MoOI$_{2}$/Mo(321) adsorption system
functional: detailed balance with unit sticking on RPBE//rev-vdW-DF2
remark: the same calculation in rev-vdW-DF2 missed its lab check on binding energies; a bond is so stretched that an adsorbate may be little more than its pieces; some starts fell apart, so it may be short-lived
desorption rate constant at 200 °C, log10(k/s⁻¹): -38.7
desorption rate constant at 300 °C, log10(k/s⁻¹): -28.7
desorption rate constant at 400 °C, log10(k/s⁻¹): -21.7

RhCl₃(ads) on Rh(211)
functional: detailed balance with unit sticking on r2SCAN+rVV10//rev-vdW-DF2
remark: the same calculation in rev-vdW-DF2 missed its lab check on binding energies; some starts fell apart, so it may be short-lived; the slab's lower magnetic state isn't used
desorption rate constant at 200 °C, log10(k/s⁻¹): -52.3
desorption rate constant at 300 °C, log10(k/s⁻¹): -40.1
desorption rate constant at 400 °C, log10(k/s⁻¹): -31.5

cyclic CH(SiI$_{3}$)CHCHCHCH adsorbed on Si-terminated NiSi$_{2}$(111)
functional: detailed balance with unit sticking on optB88-vdW//rev-vdW-DF2
remark: the same calculation in rev-vdW-DF2 missed its lab check on binding energies
desorption rate constant at 200 °C, log10(k/s⁻¹): 1.4
desorption rate constant at 300 °C, log10(k/s⁻¹): 4.6
desorption rate constant at 400 °C, log10(k/s⁻¹): 6.8

CH$_{3}$CH$_{2}$CH$_{2}$CH$_{3}$/MoSi$_{2}$(10$\bar{1}$1) (hexagonal phase, Si termination)
functional: detailed balance with unit sticking on r2SCAN+rVV10//rev-vdW-DF2
remark: the same calculation in rev-vdW-DF2 missed its lab check on binding energies
desorption rate constant at 200 °C, log10(k/s⁻¹): 11.5
desorption rate constant at 300 °C, log10(k/s⁻¹): 12.1
desorption rate constant at 400 °C, log10(k/s⁻¹): 12.4

CH$_{3}$CH(CH$_{3}$)NCHCHNC(CH$_{2}$)CH$_{3}$/NiSi(111) with mixed Ni/Si termination
functional: detailed balance with unit sticking on r2SCAN+rVV10//rev-vdW-DF2
remark: the same calculation in rev-vdW-DF2 missed its lab check on binding energies
desorption rate constant at 200 °C, log10(k/s⁻¹): -28.8
desorption rate constant at 300 °C, log10(k/s⁻¹): -20.1
desorption rate constant at 400 °C, log10(k/s⁻¹): -14.0

N(CH$_{3}$)$_{3}$/Ir(111) adsorption system
functional: detailed balance with unit sticking on optB88-vdW//rev-vdW-DF2
remark: the same calculation in rev-vdW-DF2 missed its lab check on binding energies
desorption rate constant at 200 °C, log10(k/s⁻¹): 2.7
desorption rate constant at 300 °C, log10(k/s⁻¹): 5.2
desorption rate constant at 400 °C, log10(k/s⁻¹): 6.9

SiH$_{3}$OCH(CH$_{3}$)$_{2}$/C49-TiSi$_{2}$(021) (Si-terminated, a < c < b)
functional: detailed balance with unit sticking on rev-vdW-DF2
remark: this method missed its lab check on binding energies
desorption rate constant at 200 °C, log10(k/s⁻¹): 11.6
desorption rate constant at 300 °C, log10(k/s⁻¹): 12.5
desorption rate constant at 400 °C, log10(k/s⁻¹): 13.1

CH$_{3}$/IrAl(110) with mixed Al/Ir termination
functional: detailed balance with unit sticking on optB88-vdW//rev-vdW-DF2
remark: the same calculation in rev-vdW-DF2 missed its lab check on binding energies
desorption rate constant at 200 °C, log10(k/s⁻¹): -4.3
desorption rate constant at 300 °C, log10(k/s⁻¹): -0.9
desorption rate constant at 400 °C, log10(k/s⁻¹): 1.5

I2* on Si-terminated t-WSi$_{2}$(112)
functional: detailed balance with unit sticking on RPBE//rev-vdW-DF2
remark: the same calculation in rev-vdW-DF2 missed its lab check on binding energies; some starts fell apart, so it may be short-lived
desorption rate constant at 200 °C, log10(k/s⁻¹): 7.8
desorption rate constant at 300 °C, log10(k/s⁻¹): 9.1
desorption rate constant at 400 °C, log10(k/s⁻¹): 10.0

cyclo[C(CH$_{2}$CH$_{3}$)(SiI$_{3}$)CHCHCHCH] on Ru/Si-terminated CsCl-type RuSi(110)
functional: detailed balance with unit sticking on rev-vdW-DF2
remark: this method missed its lab check on binding energies
desorption rate constant at 200 °C, log10(k/s⁻¹): 3.9
desorption rate constant at 300 °C, log10(k/s⁻¹): 6.4
desorption rate constant at 400 °C, log10(k/s⁻¹): 8.1

HF adsorbed on Al/Rh-terminated RhAl(110)
functional: detailed balance with unit sticking on rev-vdW-DF2
remark: this method missed its lab check on binding energies
desorption rate constant at 200 °C, log10(k/s⁻¹): 11.4
desorption rate constant at 300 °C, log10(k/s⁻¹): 11.7
desorption rate constant at 400 °C, log10(k/s⁻¹): 11.9

surface-bound AlH$_{2}$(CH$_{3}$O) on aluminum-terminated Al$_{3}$Ta(110)
functional: detailed balance with unit sticking on r2SCAN+rVV10//rev-vdW-DF2
remark: the same calculation in rev-vdW-DF2 missed its lab check on binding energies
desorption rate constant at 200 °C, log10(k/s⁻¹): -11.1
desorption rate constant at 300 °C, log10(k/s⁻¹): -6.1
desorption rate constant at 400 °C, log10(k/s⁻¹): -2.6

AlH(CH3)2 adsorbed on Al-terminated RuAl(100)
functional: detailed balance with unit sticking on r2SCAN+rVV10//rev-vdW-DF2
remark: the same calculation in rev-vdW-DF2 missed its lab check on binding energies
desorption rate constant at 200 °C, log10(k/s⁻¹): -4.4
desorption rate constant at 300 °C, log10(k/s⁻¹): -0.4
desorption rate constant at 400 °C, log10(k/s⁻¹): 2.3

N$_{2}$H$_{4}$/W(110) adsorption system
functional: detailed balance with unit sticking on RPBE//rev-vdW-DF2
remark: the same calculation in rev-vdW-DF2 missed its lab check on binding energies
desorption rate constant at 200 °C, log10(k/s⁻¹): 7.1
desorption rate constant at 300 °C, log10(k/s⁻¹): 8.8
desorption rate constant at 400 °C, log10(k/s⁻¹): 10.0

N$_{2}$ adsorbed at the Si-terminated (011) face of MnP-structured RhSi, with axes b < a < c
functional: detailed balance with unit sticking on optB88-vdW//rev-vdW-DF2
remark: the same calculation in rev-vdW-DF2 missed its lab check on binding energies
desorption rate constant at 200 °C, log10(k/s⁻¹): 11.8
desorption rate constant at 300 °C, log10(k/s⁻¹): 11.9
desorption rate constant at 400 °C, log10(k/s⁻¹): 12.0

CF2O adsorbed on Ru(0001)
functional: detailed balance with unit sticking on rev-vdW-DF2
remark: this method missed its lab check on binding energies; some starts fell apart, so it may be short-lived
desorption rate constant at 200 °C, log10(k/s⁻¹): 8.1
desorption rate constant at 300 °C, log10(k/s⁻¹): 9.6
desorption rate constant at 400 °C, log10(k/s⁻¹): 10.7